| Crystal | Symmetry | Case | Theory | Remark | Result |
|---|---|---|---|---|---|
| gas-phase reaction of SnCl4 with (CH3)3CNH2 to form Sn((CH3)3CNH)Cl3 by proton transfer and HCl elimination | - | - | ωB97X-D3(BJ) | - | Sn-Cl distance (reacting bond in the first reactant) 2.28 Å; Sn-Cl Mayer bond order (reacting bond in the first reactant) 1.04; Hirshfeld charge on the Sn in the first reactant 0.56 e; H-N distance (reacting bond in the second reactant) 1.02 Å; H-N Mayer bond order (reacting bond in the second reactant) 0.99 |
| amorphous In-Ga-Zn oxide (In:Ga:Zn = 5:1:3) | - | O atom (bonded to 3 In at 2.07 to 2.19 Å), defect-free, quenched sample 6 | DFT (r2SCAN) | such values missed their lab check; a learned potential made the glass | quadrupole coupling C_Q of ¹⁷O 3.60 MHz; field-gradient asymmetry η 0.15 |
| first transition state in the aqueous cleavage of the Si-O bond of Si(NH2)(OH)2-OSiH3 (a cluster model of silicon oxynitride) by two HF | - | 3 further explicit waters, etchant at 1 mol/L, its parts already together, associative path; at this point: Si-F forms and 2 H transfers | B3LYP-D4/C-PCM | - | Si-O distance (bond to the leaving group) 1.619 Å; magnitude of the imaginary frequency 211 cm-1; Si-F distance (forming bond) 2.334 Å; angle between the forming bond and the bond to the leaving group 82 degrees |
| W | #229 | periodically ordered alloy containing 1 Mo_W per 16 W lattice sites, neutral W15Mo cell of symmetry Pm-3m, in tension along [100], other stresses relaxed | DFT (r2SCAN) | - | distance between the W-W neighbours that the load stretches most (at 0% tensile strain) 3.164 Å; distance between the W-W neighbours that the load stretches most (at 1% tensile strain) 3.196 Å; distance between the W-W neighbours that the load stretches most (at 2.5% tensile strain) 3.244 Å; distance between the W-W neighbours that the load stretches most (at 5% tensile strain) 3.324 Å; distance between the W-W neighbours that the load stretches most (at 7.5% tensile strain) 3.405 Å; distance between the W-W neighbours that the load stretches most (at 10% tensile strain) 3.487 Å |
| Ge-Ge bond-breaking attack of HF2⁻(aq) on the GeH2(GeH3)-GeH3 cluster model of germanium | - | 4 further explicit waters, etchant at 1 mol/L, direct path with no adduct | r2SCAN-D4/SMD//B3LYP-D4 | this method missed its lab check; a structure keeps a stray imaginary mode | Gibbs energy of the product complex relative to the separated reactants (25 °C) 37.8 kJ/mol |
| gaseous RhCl(OH) | - | name: chloro(hydroxo)rhodium | binary-encounter-Bethe (BEB) theory on G0W0 levels//ωB97X-D3(BJ) | not checked against measurements | electron-impact ionization rate coefficient (Maxwellian electrons, kT = 2 eV) 3e-16 m³/s; electron-impact ionization rate coefficient (Maxwellian electrons, kT = 3 eV) 2.5e-15 m³/s; electron-impact ionization rate coefficient (Maxwellian electrons, kT = 5 eV) 1.6e-14 m³/s; electron-impact ionization rate coefficient (Maxwellian electrons, kT = 10 eV) 8.1e-14 m³/s |
| Co(CH2CHCH2)(CO)3_ad → Co(CH2CHCH2)(CO)2_ad + CO_ad on Cl-precovered CoSi2(111) (Si-term., 8.1 Cl_ad/nm²) | - | 1.49 nm² cell | harmonic transition-state theory on RPBE//rev-vdW-DF2 | the surface itself rearranges; the layer rearranges into a higher form than its reference, and a lower one may exist; the barrier may be far too high, as the top wasn't joined to the reactant; no saddle, as the path falls straight to the products; may be too fast, as any rise to the separated fragments isn't counted; the reactant is unbound in this method, so this means little | log10 of the forward rate constant in s⁻¹ (200 °C) -0.1; log10 of the forward rate constant in s⁻¹ (300 °C) 1.9; log10 of the forward rate constant in s⁻¹ (400 °C) 3.3 |
| Ni2Si | Pnma | V migration by the interstitial mechanism, axes b < a < c | DFT (r2SCAN) | - | Bader charge of V (in the lowest state) 1.10 e; magnetic moment of V (in the lowest state) 1.50 μB; relaxation volume (in the lowest state) 22.5 Å³; shortest V-Si distance (in the lowest state) 2.46 Å; shortest V-Ni distance (in the lowest state) 2.59 Å |
| indium gallium oxide (amorphous, 1 In per 5 Ga) | - | Ga atom (bonded to 4 O; 2.62 Å from the defect) at interstitial H (charge -1; as H on metal; nearest metals Ga at 1.6 Å, Ga at 1.9 Å, Ga at 2.6 Å, Ga at 2.9 Å and Ga at 3.0 Å) | DFT (r2SCAN) | such values missed their lab check; a learned potential made the glass; usually not the lowest form at this charge | quadrupole coupling C_Q of ⁷¹Ga -12.5 MHz; field-gradient asymmetry η 0.21 |
| α-cristobalite SiO2(101) with a single-silanol density of 4.9 nm⁻² | - | band of the Hf-O stretch of O bonded to B and Hf (one mode per cell) at the reacting site after the step B-O-H* + HfCl4 → B-O-HfCl3* + HCl (earlier: BCl3 binds at O-H and loses Cl as HCl, then H2O replaces the grafted group's Cl with OH, releasing HCl (twice)), 1.6 nm² cell | DFT (PBEsol) | not checked against measurements; the product may have lower forms; less sure, as it couples to atoms that were held | infrared intensity (per cell, field normal to the surface) 82 km/mol |
| Al2O3 film on the Si(001) substrate | - | Al atom (bonded to 3 O at 1.81 to 1.96 Å and 1 Al at 2.66 Å; 1.3 Å from the defect's centre; 4.6 Å into the amorphous Al2O3 from the interface) at an O vacancy (charge 0; 3.8 Å into the amorphous Al2O3 from the interface) in a stack | r2SCAN ΔSCF on HSE06 geometries | atoms' shifts narrowly missed their lab check; one small model of the interface; includes a wider rearrangement of the stack; the frozen core made Al's shifts 12% off in test molecules | core-level Al 2p binding-energy shift (relative to the same atom without the defect) -0.67 eV |
| indium gallium oxide (amorphous, 1 In per 2 Ga) | - | Ga atom (bonded to 5 O; 3.39 Å from the defect) at an O vacancy holding one H (charge -1; as H on metal; the missing O was bonded to 1 In and 3 Ga; nearest metals Ga at 1.4 Å, Ga at 2.0 Å, Ga at 2.3 Å, In at 3.1 Å and Ga at 3.3 Å) | HSE06 on r2SCAN geometries | such values missed their lab check; a learned potential made the glass; metals trap two of the electrons, and in HSE06 such forms are almost never as stable as charge +1 | quadrupole coupling C_Q of ⁷¹Ga 18.3 MHz |
| one H2 molecule on free-standing monolayer 1H-MoSe2 with a vacancy of one Mo and three of its Se neighbours (cut from the upper face) | - | - | r2SCAN+rVV10 | r2SCAN+rVV10 missed its lab check on the few such cases measured; the defect has reconstructed, with an atom moved to another site; the molecule can also react with the sheet | adsorption energy (in its physisorption well on the upper side, negative if bound) -0.062 eV |
| Ge(110), with one H on each top Ge atom | - | etch step (*Ge)(*GeH)2GeH + Br(g) → (*Ge)(*GeH)2Ge• + HBr(g) (Br• taking H), 1.36 nm² cell | r2SCAN+rVV10 | its k-points omit Γ, so the gap may be too wide | highest occupied level of the slab (before the step, relative to vacuum) -4.97 eV; lowest unoccupied level of the slab (before the step, relative to vacuum) -2.84 eV |
| (0001)-oriented beta-Si3N4 with surface concentrations of 6.0 OH/nm2 and 6.0 NH/nm2 | - | reaction O-H* + WF6 → O-WF5* + HF (first ligand exchange), 1.50 nm² cell | transition-state theory on RPBE//r2SCAN+rVV10 | r2SCAN+rVV10 missed its lab check on barriers; a lower path may exist | log10 of the rate of crossing the barrier in s⁻¹ (from the gas at 1 Torr, per free site, 100 °C) -21.5; log10 of the rate of crossing the barrier in s⁻¹ (from the gas at 1 Torr, per free site, 200 °C) -16.8; log10 of the rate of crossing the barrier in s⁻¹ (from the gas at 1 Torr, per free site, 300 °C) -13.7; log10 of the rate of crossing the barrier in s⁻¹ (from the gas at 1 Torr, per free site, 400 °C) -11.5 |
| gaseous MnCp(C2Me2)(CO) | - | name: (2-butyne)(carbonyl)(cyclopentadienyl)manganese | r2SCAN-D4//ωB97X-D3(BJ) | the singlet is spin-contaminated, so the true gap may differ much; a ground state's spin is unsure | electronic energy of the singlet relative to the triplet -0.04 eV |
| gallium zinc oxide (amorphous, 1 Ga per 2 Zn) | - | Zn atom (bonded to 4 O; to 5 O without the defect; 2.70 Å from the defect) at interstitial H (charge -1; as H on metal; nearest metals Zn at 1.7 Å, Zn at 1.8 Å, Zn at 2.7 Å, Zn at 3.0 Å and Zn at 3.3 Å) | DFT (r2SCAN) | such values missed their lab check; a learned potential made the glass; usually not the lowest form at this charge; includes a lasting rearrangement of the glass | quadrupole coupling C_Q of ⁶⁷Zn 30.5 MHz; field-gradient asymmetry η 0.89 |
| P on Si's site with added H near the interface of HfO2/SiO2 on Si(001) | - | 7.2 Å into the Si from interface 1, the upper (001) face of Si against SiO2 | DFT (r2SCAN) | one site in one model; the passivant doesn't stay bonded at the defect; not checked against measurements | passivation reaction energy (negative if exothermic) exchanging atoms with H2 molecules (Fermi level at mid-gap of Si) 1.15 eV |
| GaSb (F-43m) with 6.25% of the Ga atoms replaced by Sn (1.1×10²¹ cm⁻³) | - | periodic array of neutral dopants, at the undoped r2SCAN+rVV10 lattice, no spin-orbit coupling | DFT (r2SCAN) | the same calculation in HSE06 missed its lab check | computed change in the band gap (undoped host with as many electrons in jellium) 0.000 eV |
| hydroxylated α-Al2O3(0001) slab bearing 15.3 bridging OH per square nanometer of surface | - | gain peak (mostly the O-H stretch of hydrogen-bonded OH bonded to two Al and Ru) in the infrared difference spectrum (after less before, reacting groups only, field normal to the surface, 20 cm-1 line width) of the step Ru(dmbd)(CO)3 → Ru(dmbd)(CO)2* + CO (dmbd = 2,3-dimethylbutadiene), 1.4 nm² cell | r2SCAN+rVV10 | not checked against measurements; the product may have lower forms | infrared intensity gained (per cell, as that of one line of the same height) 18 km/mol |
| indium zinc oxide (amorphous, 1 In per 2 Zn) | - | O atom (neighbours Zn at 1.91 Å (which has 4 O), In at 2.09 Å (6 O), In at 2.10 Å (6 O)), defect-free, quenched sample 5 | DFT (r2SCAN) | not checked against measurements; a learned potential made the glass | initial-state O 1s binding-energy shift (relative to its element's mean in the defect-free film) -0.42 eV |
| gaseous Hf(C8H14NO2)2(NEt2)2 (C8H14NO2 has SMILES COCCN=C(C)C=C(C)[O-]) | - | from the crystal with space group P21/c, 4 formula units per primitive cell, hypothetical packing copied from the Zr analogue | r2SCAN on an unrelaxed geometry taken from a crystal | - | energy of the S = 1 state relative to the S = 0 state 256 kJ/mol |
| silicon-rich hydrogenated amorphous silicon nitride (SiN:H) with 13% H (modelled as Si52N56H16) | - | one He atom, at one cell's lowest site, centred 2.52 Å from the nearest atom of the undisturbed glass, closest contact He to H 2.56 Å | r2SCAN on r2SCAN+rVV10 geometries | not checked against measurements; the glass is a bond-switching model | solution energy (from the free gas, negative if bound) 0.03 eV |
| CH3OH* dissociation to CH3O* and H* on the Rh(211) surface with 1.7 preadsorbed EtCp ligands per nm² | - | 1.78 nm² cell | optB88-vdW//rev-vdW-DF2 | not checked against measurements | reaction energy (each species adsorbed separately) -0.48 eV |